[r2SCAN] AlGaSc [Immm]: imaginary part of the dielectric constant due to interband transitions at 0.5 eV = 26, imaginary part of the dielectric constant due to interband transitions at 0.75 eV = 26, imaginary part of the dielectric constant due to interband transitions at 1 eV = 30, imaginary part of the dielectric constant due to interband transitions at 1.25 eV = 29, imaginary part of the dielectric constant due to interband transitions at 1.5 eV = 26, imaginary part of the dielectric constant due to interband transitions at 2 eV = 20
[r2SCAN] Ru2AlSi [Fm-3m]: imaginary part of the dielectric constant due to interband transitions at 0.5 eV = 9.1, imaginary part of the dielectric constant due to interband transitions at 0.75 eV = 2.6, imaginary part of the dielectric constant due to interband transitions at 1 eV = 1.4, imaginary part of the dielectric constant due to interband transitions at 1.25 eV = 0.94, imaginary part of the dielectric constant due to interband transitions at 1.5 eV = 0.82, imaginary part of the dielectric constant due to interband transitions at 2 eV = 3.1
[r2SCAN] ZnY3C [Pm-3m]: imaginary part of the dielectric constant due to interband transitions at 0.5 eV = 35, imaginary part of the dielectric constant due to interband transitions at 0.75 eV = 18, imaginary part of the dielectric constant due to interband transitions at 1 eV = 14, imaginary part of the dielectric constant due to interband transitions at 1.25 eV = 12, imaginary part of the dielectric constant due to interband transitions at 1.5 eV = 12, imaginary part of the dielectric constant due to interband transitions at 2 eV = 12
[r2SCAN] Ga3Ir2La [Cmcm]: imaginary part of the dielectric constant due to interband transitions at 3 eV = 9.1, imaginary part of the dielectric constant due to interband transitions at 5 eV = 9.7
[r2SCAN] Ba2Pt6GeAs [R-3m]: imaginary part of the dielectric constant due to interband transitions at 3 eV = 13, imaginary part of the dielectric constant due to interband transitions at 5 eV = 6.0
[r2SCAN] Sn4AuPd3Sr2 [P-4m2]: imaginary part of the dielectric constant due to interband transitions at 3 eV = 4.8, imaginary part of the dielectric constant due to interband transitions at 5 eV = 6.5
[r2SCAN] GaZn2Ir [P6_3/mmc]: imaginary part of the dielectric constant due to interband transitions at 3 eV = 11, imaginary part of the dielectric constant due to interband transitions at 5 eV = 6.7
[r2SCAN] Sc2NiGa3 [Cm]: imaginary part of the dielectric constant due to interband transitions at 3 eV = 15, imaginary part of the dielectric constant due to interband transitions at 5 eV = 12
[r2SCAN] PdZr2H2 [I4/mmm]: imaginary part of the dielectric constant due to interband transitions at 0.5 eV = 63, imaginary part of the dielectric constant due to interband transitions at 0.75 eV = 36, imaginary part of the dielectric constant due to interband transitions at 1 eV = 27, imaginary part of the dielectric constant due to interband transitions at 1.25 eV = 22, imaginary part of the dielectric constant due to interband transitions at 1.5 eV = 14, imaginary part of the dielectric constant due to interband transitions at 2 eV = 8.7
[r2SCAN] Ba3Zn2In3 [Cmcm]: imaginary part of the dielectric constant due to interband transitions at 0.5 eV = 40, imaginary part of the dielectric constant due to interband transitions at 0.75 eV = 27, imaginary part of the dielectric constant due to interband transitions at 1 eV = 23, imaginary part of the dielectric constant due to interband transitions at 1.25 eV = 21, imaginary part of the dielectric constant due to interband transitions at 1.5 eV = 21, imaginary part of the dielectric constant due to interband transitions at 2 eV = 14
[r2SCAN+rVV10] RhPtSe4 [C2/m]: imaginary part of the dielectric constant due to interband transitions at 0.5 eV = 8.9, imaginary part of the dielectric constant due to interband transitions at 0.75 eV = 21, imaginary part of the dielectric constant due to interband transitions at 1 eV = 29, imaginary part of the dielectric constant due to interband transitions at 1.25 eV = 22, imaginary part of the dielectric constant due to interband transitions at 1.5 eV = 18, imaginary part of the dielectric constant due to interband transitions at 2 eV = 19
[r2SCAN] InPtSi [P4/nmm]: imaginary part of the dielectric constant due to interband transitions at 3 eV = 12, imaginary part of the dielectric constant due to interband transitions at 5 eV = 6.4
[r2SCAN] InAuBa3 [Fmmm]: imaginary part of the dielectric constant due to interband transitions at 3 eV = 5.4, imaginary part of the dielectric constant due to interband transitions at 5 eV = 4.6
[r2SCAN] Pt3Cu4Au2 [C2/m]: imaginary part of the dielectric constant due to interband transitions at 3 eV = 10, imaginary part of the dielectric constant due to interband transitions at 5 eV = 5.5
[r2SCAN] ScGd3O [Pm-3m]: imaginary part of the dielectric constant due to interband transitions at 3 eV = 9.0, imaginary part of the dielectric constant due to interband transitions at 5 eV = 4.0
[r2SCAN] Cr3Ta2B4 [P2_1/c]: imaginary part of the dielectric constant due to interband transitions at 0.5 eV = 98, imaginary part of the dielectric constant due to interband transitions at 0.75 eV = 63, imaginary part of the dielectric constant due to interband transitions at 1 eV = 42, imaginary part of the dielectric constant due to interband transitions at 1.25 eV = 30, imaginary part of the dielectric constant due to interband transitions at 1.5 eV = 26, imaginary part of the dielectric constant due to interband transitions at 2 eV = 20